Calculated properties

Ca₅P₃ [P6₃/mcm] by r2SCAN => Fermi-level DOS projected onto Ca 3d orbitals (per eV per Ca atom) 0.056, Fermi-level DOS projected onto P 3p orbitals (per eV per P atom) 0.014
MnZr₁₀Sb₅ [I422] by r2SCAN => Fermi-level DOS projected onto Zr 4d orbitals (per eV per Zr atom) 0.86, Fermi-level DOS projected onto Mn 3d orbitals (per eV per Mn atom) 0.72, Fermi-level DOS projected onto Sb 5s orbitals (per eV per Sb atom) 0.013, Fermi-level DOS projected onto Sb 5p orbitals (per eV per Sb atom) 0.11
Ga₂Au₃Sr [C2/m] by r2SCAN => Fermi-level DOS projected onto Sr 4d orbitals (per eV per Sr atom) 0.35, Fermi-level DOS projected onto Au 5d orbitals (per eV per Au atom) 0.091, Fermi-level DOS projected onto Ga 4s orbitals (per eV per Ga atom) 0.060, Fermi-level DOS projected onto Ga 4p orbitals (per eV per Ga atom) 0.53
CuAsTe [C2/m] by r2SCAN => Fermi-level DOS projected onto Cu 3d orbitals (per eV per Cu atom) 0.12, Fermi-level DOS projected onto As 4s orbitals (per eV per As atom) 0.024, Fermi-level DOS projected onto As 4p orbitals (per eV per As atom) 0.33, Fermi-level DOS projected onto Te 5s orbitals (per eV per Te atom) 0.011, Fermi-level DOS projected onto Te 5p orbitals (per eV per Te atom) 0.50